DFT results

compound  symmetry  system  functional  remark  result
low quartz (silicon(IV) oxide)  -  gallium–arsenic defect pair (Ga<sub>Si</sub>–As<sub>Si</sub>), charge +1, spin 1/2, about C1 symmetry, nucleus: O with 1 Si at 1.70 Å and 1 Ga at 1.94 Å, with the most spin  r2SCAN on HSE06 geometries  HSE06, which gave the structure, may spread the hole too far  quadrupole coupling eQVzz/h of ¹⁷O -10.3 MHz; net spin on the atom (in its Voronoi cell) 0.702 electrons
antipolar orthorhombic (Pbca) Hf0.5Zr0.5O2 with Sr on 3.12% of the cation sites and Ta on 6.25% of the cation sites  -  stress-free, one quasi-random Zr15Hf14Ta2SrO64 cell  r2SCAN+rVV10  -  mean Bader charge of Ta 3.04 e; mean Bader charge of Hf 2.73 e; mean Bader charge of Zr 2.69 e; mean Bader charge of Sr 1.59 e; mean Bader charge of O -1.35 e
amorphous In-Zn oxide (In:Zn = 2:1)  -  O atom (bonded to 4 In; 2.66 Å from the defect) at an O vacancy holding one H (charge +1; as H on metal; the missing O was bonded to 3 In; nearest metals In at 2.1 Å, In at 2.2 Å, In at 2.5 Å, Zn at 3.1 Å and Zn at 3.1 Å)  HSE06 on r2SCAN geometries  such values missed their lab check; a learned potential made the glass  quadrupole coupling C_Q of ¹⁷O 1.40 MHz
antipolar o-Hf<sub>0.5</sub>Zr<sub>0.5</sub>O<sub>2</sub> (Pbca) with 3.12% of cation sites occupied by Mg and 6.25% by Ta  -  σ = 0, single SQS configuration, Zr<sub>15</sub>Hf<sub>14</sub>Ta<sub>2</sub>MgO<sub>64</sub>  LDA  not checked against measurements  shortest edge of the pseudocubic cell 4.955 Å; middle edge of the pseudocubic cell 5.007 Å; longest edge of the pseudocubic cell 5.182 Å
tantalum disilicide  #180  interstitial sulfur diffusion, S on the Si site with that atom kicked out in the ground state, along the fastest diffusion direction, [001]  PBEsol + harmonic transition-state theory on rescaled r2SCAN geometries and vibrations  not checked against measurements; one saddle of the network is mostly a move of host atoms, with an assumed prefactor; most of the impurity would be trapped at vacancies, so a measured diffusivity would be lower; reaching this path from the most stable site may cost more  log10 of the diffusivity in m²/s (100 °C) -15.9; log10 of the diffusivity in m²/s (400 °C) -12.0; log10 of the diffusivity in m²/s (800 °C) -10.3; activation energy of diffusion (Arrhenius slope at 400 °C) 0.62 eV; log10 of the diffusion prefactor D0 in m²/s (400 °C) -7.4
initially bare TiN(100), then modified (N replaced by 2 O: 2.8 per nm²)  -  recoil ejection of TiO3 from the surface, kick along the outward normal to the group TiO3 as a whole with ligands that it shared with its neighbours, which has 3 Ti-N and 8 O-Ti bonds to the surface and whose Ti lies 1.64 Å below the highest atom, 0.71 nm² cell at 0 K, one trajectory after a recoil of 19.26 eV  r2SCAN molecular dynamics  -  force pulling the TiO3 back (at 98.7 fs) 1.33 eV/Å; force pulling the TiO3 back (at 127.68 fs) 0.87 eV/Å; force pulling the TiO3 back (at 161.36 fs) 0.17 eV/Å
α-Al2O3  R-3c  Hf on Al's site next to a vacancy of Al, charge -1, spin 1/2, about C1 symmetry, nucleus: Al with 6 O at 1.84 to 1.99 Å, 1.99 Å from the atom with the most spin  PBEsol on HSE06 geometries  the isotropic part lacks core polarization  isotropic ²⁷Al hyperfine coupling a -11.6 MHz; axial ²⁷Al hyperfine coupling b (A∥ = a + 2b) 0.49 MHz
copper  #225  pair of substitutional Al and Co atoms on the Cu sublattice, supercell of 108 sites, pair distance 3.57 Å, ideal sites 3.57 Å apart, 4 shared host neighbours  PBEsol on rescaled r2SCAN geometries  the same calculation in r2SCAN missed its lab check on indium's pairs in Cu and Ag  binding energy (positive if they attract) 0.010 eV